First-principles data

compound; symmetry; system; theory; result
Ga6NP2As3; Pm; -; HSE06 hybrid DFT; calculated gap between the highest occupied and lowest unoccupied levels 0.143 eV
Cd3Hg3SeTe5; No. 156; Se_i[0], 36-atom cell; DFT (PBEsol); calculated gap between the highest occupied and lowest unoccupied levels 0.131 eV
CdGa4O7; No. 15; Hg_Ga (site 2 of 2), 1 in 8; GW (G0W0 from r2SCAN); calculated gap between the highest occupied and lowest unoccupied levels 1.655 eV
double perovskite Cs2NaSbCl6; No. 225; V_Sb[0], 40-atom cell; HSE06 hybrid DFT; "calculated gap between the highest occupied and lowest unoccupied levels 0.800 eV; maximum local spin moment 0.212 Bohr magnetons"
LiBC2O4F2; No. 63; V_O[0] (site 1 of 2), 40-atom cell; DFT (PBEsol); calculated gap between the highest occupied and lowest unoccupied levels 1.790 eV
CrPO4F; No. 15; Cl_O (site 1 of 2), 1 in 16; CAM-B3LYP; "calculated gap between the highest occupied and lowest unoccupied levels 3.419 eV; total spin moment per cell 9 Bohr magnetons; maximum local spin moment 2.497 Bohr magnetons"
InAl5As6; No. 115; C_As (site 2 of 3), 1 in 12; DD-RSH-CAM; calculated gap between the highest occupied and lowest unoccupied levels 0.000 eV
AgBC4N4; P-43m; Ga substituting for N, 1 in 16; DFT (PBEsol); calculated gap between the highest occupied and lowest unoccupied levels 1.579 eV